Simulation summary

Compound; Symmetry; Functional; Remark; Lowest optical phonon at the zone centre (negative if imaginary) [cm⁻¹]
Hf₃CN₂; P3̄m1; PET-OMAD-S (machine-learned potential); -; 102.9
Ti₂HfN₃; P3̄m1; MACE-MPA-0 (machine-learned potential); -; 117.5
In₂CS; R3m; DFT-PBE; -; 66.30
PdNi2; I4/mmm; DFT-PBE; -; 140.4
InCsI₂; P3̄m1; PET-OMAD-S (machine-learned potential); -; 35.98
AlIn₂Sc₃N₆; C2/m; SevenNet-0+D3(BJ) (machine-learned potential); -; 106.2
TiHfN; Pmn2₁; PET-OMAD-S (machine-learned potential); -; 111.0
ordered Hg₀.₆Zn₀.₄Se₀.₂Te₀.₈; Cm; DFT-PBE; -; 21.74
MoB₄; Immm; DFT-r2SCAN; -; 304.9
MoCrCN; P3m1; DFT-PBE; doubtful; 221.6
AgIrRu₂; Pmmm; PET-OMAD-S (machine-learned potential); -; 117.6
Sb2STe2; R3m; MACE-MPA-0+D3(BJ) (machine-learned potential); -; 59.65
Pb6SeTe5; P-3m1; MACE-MPA-0 (machine-learned potential); -; 21.63
Pb₄Pt; Ccce; MACE-MPA-0 (machine-learned potential); -; 29.68
Al₂CoRu; P4/mmm; PET-OMat-S (machine-learned potential); -; 174.8
ordered Cd₀.₂Zn₀.₈S; R3m; MACE-MPA-0 (machine-learned potential); -; 38.42
WMo3O12; Cm; rev-vdW-DF2; -; 78.81
Cu₃InO₂; R3̄m; MACE-MPA-0 (machine-learned potential); -; 37.66
ordered Cd₀.₂Zn₀.₈S₀.₈Se₀.₂; R3m; DFT-PBEsol; -; 35.46
NiPtGeSi; Pmc2₁; MACE-MPA-0 (machine-learned potential); -; 59.52
HfZrSi2; Pmn21; PET-OMAD-S (machine-learned potential); -; 111.8
ZrTiN; Pmn21; PET-MAD-S 1.6 (machine-learned potential); -; 101.5
ordered Sc₀.₆In₀.₄N; Immm; PET-MAD-S 1.6 (machine-learned potential); -; 118.4
NiPtCo₂Fe₂; Amm2; PET-OMat-S (machine-learned potential); -; 122.7